Crystal & Space group & System & Method & Remark & Result \\
\hline
ZrScHg6 & P-6m2 & - & r2SCAN+SOC & - & density of states within about 0.4 eV of the Fermi level 0.509 states/eV per atom \\
CoNiAl2 & P4/mmm & - & r2SCAN & - & density of states within about 0.4 eV of the Fermi level 0.281 states/eV per atom; spin polarisation near the Fermi level 23.67 %; largest spin moment on one atom 0.998 μB \\
cubic Laves phase HfW2 & - & Zr substitutional on Hf, sublattice concentration 1/8 & r2SCAN & - & density of states within about 0.4 eV of the Fermi level 0.415 states/eV per atom \\
NaAlSi & P4/nmm & Ge substitutional on Al, sublattice concentration 1/8 & PBE & - & density of states within about 0.4 eV of the Fermi level 0.168 states/eV per atom \\
CrTiHfN3 & Imm2 & neutral Cr vacancy, cell size N_atoms = 30 & PBE & - & density of states within about 0.4 eV of the Fermi level 0.318 states/eV per atom; spin polarisation near the Fermi level -10.75 %; net spin moment of the cell 8.377 μB; largest spin moment on one atom 2.052 μB \\
CoRuCuAl & I-4m2 & - & PBEsol & - & density of states within about 0.4 eV of the Fermi level 0.966 states/eV per atom; spin polarisation near the Fermi level -22.52 %; largest spin moment on one atom 1.218 μB \\
TaPtSe4 & P-3m1 & In substitutional on Pt, sublattice concentration 1/4 & rev-vdW-DF2 & - & density of states within about 0.4 eV of the Fermi level 0.483 states/eV per atom \\
SiGe & Iba2 & As substituting for Si, 25% As & PBE & - & density of states within about 0.4 eV of the Fermi level 0.299 states/eV per atom \\
NbWMo2S8 & Pmm2 & vanadium substitutional on Mo (site 1 of 2), sublattice concentration 1/4 & rev-vdW-DF2 & doubtful & density of states within about 0.4 eV of the Fermi level 0.314 states/eV per atom \\
WCrSi4 & C2/m & - & PBEsol & - & density of states within about 0.4 eV of the Fermi level 0.176 states/eV per atom \\
CoNiSi4 & I41/amd & - & PBE & - & density of states within about 0.4 eV of the Fermi level 0.203 states/eV per atom \\
TaSi4C5 & P3m1 & - & GFN1-xTB (tight binding) & - & density of states within about 0.4 eV of the Fermi level 0.275 states/eV per atom \\
Hf2Ni8AsP3 & Amm2 & - & r2SCAN & - & density of states within about 0.4 eV of the Fermi level 0.654 states/eV per atom; energy of mixing from HfNi4As2 and HfNi4P2 in the P42/mnm structure 1.996 meV/atom \\
ThCr2Si2-type BaZn2P2 & - & Se substitutional on P, sublattice concentration 1/10 & PBEsol & - & density of states within about 0.4 eV of the Fermi level 0.134 states/eV per atom \\
HfZrGe2S2 & P4mm & - & WC & - & density of states within about 0.4 eV of the Fermi level 0.193 states/eV per atom \\
Ga2GeSe & R3m & Sn substitutional on Ga (next to 3 Ge and 1 Se), sublattice concentration 1/32 & PBE+D3(BJ) & - & density of states within about 0.4 eV of the Fermi level 0.165 states/eV per atom \\